According to optB88-vdW, a neutral N interstitial in AgAl2Te4 [P-42m] (28-atom cell, from the pure elements) (remark: doubtful: it includes the strain energy of another functional's geometry) has an E_form of 0.6 eV.

According to r²SCAN, the point defect V_Hf (q = 0) in ScHfPd6 [#194] (relative to the pure elements, supercell of 32 atoms) has an E_form of 5.3 eV.